First-principles data

transition-state theory on PBEsol gives a single Sb adatom at a close-packed step of Rh(100) (remark: the same calculation in r2SCAN+rVV10 missed its lab check on barriers) a rate per path of descending the step by a hop (25 °C) of 3.5e-12 s⁻¹, a rate per path of descending the step by a hop (100 °C) of 2.2e-07 s⁻¹, a rate per path of descending the step by a hop (250 °C) of 0.065 s⁻¹ and a rate per path of descending the step by a hop (400 °C) of 70 s⁻¹.